DFT results

[r2SCAN+U and HSE06] Sr2NiTeO6 [I4/m]: static permittivity = 14.0